ordered GaTe$_{0.5}$Se$_{0.5}$ (space group P$\bar{3}$m1), two-dimensional structure, 3 layers by DFT-HSE06 (remark: doubtful) → ionization energy 5.19 eV